{"formula": "interstitial O at the asymmetric 48.9° grain boundary (1 -4 0)/(-10 -2 7) (Σ51) in bcc Mo", "case": "site ranked 63 of 121 from the most stable by a learned potential, 0.81 solute atoms per nm²", "xc": "PBEsol", "remark": "not checked against measurements", "segregation energy relative to the most stable bulk Mo site (negative = bound) [eV]": -1.64}